Calculated properties

Calculations on AlInSc2N4 (Cmmm, no. 65) (-3% biaxial strain parallel to (100)) with r2SCAN yield a calculated E_gap of 1.1 eV. With MS2, we obtain for BiYO2I2 (P4mm, no. 99) (+1% biaxial strain parallel to (001)) a calculated E_gap of 2.0 eV.